Simulation summary

According to r²SCAN+SOC, holes in PtSnTe [Pca21] (remark: The undoped crystal's own electrons and holes change the coefficient by 10 μV/K or more up to 10¹⁹ per cm³ at 300 K, up to 10²⁰ at 600 K and up to 10²⁰ at 900 K, and the second set's often at heavier doping and lower temperature too. Those values hang on the gap, and on giving electrons and holes the same relaxation time. r2SCAN usually makes a gap too narrow. HSE06 gives these bands a gap of 0.17 eV) has a (PF/τ)_max (300 K) of 27 ×10¹⁰ W/(m K² s), a (PF/τ)_max (600 K) of 63 ×10¹⁰ W/(m K² s) and a (PF/τ)_max (900 K) of 81 ×10¹⁰ W/(m K² s). According to HSE06+SOC, electrons as charge carriers in CaZrO3 (calcium zirconate) [Cmcm] has a Seebeck coefficient α for a doping density of 1e+18/cm³ at 600 K of -556 μV K⁻¹, a Seebeck coefficient α for a doping density of 1e+19/cm³ at 600 K of -359 μV K⁻¹, a Seebeck coefficient α for a doping density of 1e+20/cm³ at 600 K of -175 μV K⁻¹ and a Seebeck coefficient α for a doping density of 1e+21/cm³ at 600 K of -68 μV K⁻¹. At the r²SCAN+rVV10 and r²SCAN level, Al5Sb3Se3 [Pmm2] shows a wavenumber of the most intense infrared band of 323 1/cm, an I_IR of the strongest band of 858 km/mol, a sum of IR intensities of 3467 km/mol and a frequency of the highest polar LO mode of 418 1/cm. At the r²SCAN level, BiAgSr2O6 [P21/c] (temp. 300 K) shows a κ_lat of 4.6 W/m-K, a phonon thermal conductivity of the isotopically pure crystal of 4.6 W/m-K, a lattice thermal conductivity at a grain size of 100 nm of 3.1 W/m-K, a thermal diffusivity α (lattice only) of 2.0 mm²/s, an isochoric heat capacity per unit volume of 2.28 MJ/(m³ K) and a heat-capacity-weighted anharmonic phonon linewidth as a percentage of frequency of 2.6.